Computed values

At the DFT (PBEsol) level, ordered MnSe0.2Te0.8 (space group I-4m2, #119) (NSP calculation) shows a density of states within about 0.4 eV of the Fermi level of 1.827 states/eV per atom and an energy relative to the ferromagnetic start of 870.6 meV per Mn atom.

According to r²SCAN+D3(BJ), Ta2SnS4Te2 (space group P3m1, #156) has a volume of 23 Å³/atom.

At the HISS level, YPd5Al4 (space group P4/mmm, #123) (+1.5% strain along the [100] axis, no transverse cell relaxation) (remark: doubtful) shows a density of states within about 0.2 eV of the Fermi level of 0.304 states/eV per atom.

According to MACE-MPA-0 (machine-learned potential), TiCoCu (space group I4mm, #107) ((001) plane strained biaxially by +0.8%) has a volume of 13 Å³/atom.

At the r2SCAN meta-GGA level, TaVIr2 (space group P4/mmm) (P4/mmm order with 0% unlike pairs) shows a volume of 15 Å³/atom.

According to B1WC, C10H4Cl2N2S (space group P-1, #2) has a theoretical smallest direct gap of 2.538 eV.

At the DD-PBE0 level, C6H8N2O2 (space group P21/c, #14) (under 4.5 GPa) shows a theoretical smallest direct gap of 4.095 eV.

According to DFT (PBEsol), wurtzite MnS (under 1.5 GPa) (remark: not the ground state) has a density of states within about 0.2 eV of the Fermi level of 0.577 states/eV per atom, a mean Fermi velocity of 2.062 10⁵ m/s, a spin polarisation near the Fermi level of -44.01 %, a largest spin moment on one atom of 4.212 μB, a magnetocrystalline anisotropy (positive for an easy axis) of -0.011 meV/atom and a magnetocrystalline anisotropy per volume (positive for an easy axis) of -0.084 MJ/m³. As measured, MnS (wurtzite, P63mc) at ambient pressure has an ordered moment of 5 μB (for Mn).

At the PBEsol+D3(BJ) level, RbCd4Bi3 (space group P4/mmm, #123) shows a density of states within about 0.2 eV of the Fermi level of 0.201 states/eV per atom.

At the HSE06 hybrid DFT level, Sr2Ru4CuSb3 (space group P-4m2, #115) shows a density of states within about 0.2 eV of the Fermi level of 0.350 states/eV per atom.

According to DFT (PBEsol), Sc3Hf3MnTeSe (space group P-6) (spins ferromagnetic) has an energy of formation of -0.7 eV/atom.

At the LAK level, Mg2PdAl (space group P4/mmm, #123) shows a density of states within about 0.2 eV of the Fermi level of 0.324 states/eV per atom and a mean Fermi velocity of 9.485 10⁵ m/s.